Calculations on the (100) surface of Ag2GaAl6 (C2/m, #12) (film thickness 8.5 Å) with HSE06 hybrid DFT yield a work function Φ of 4.1 eV.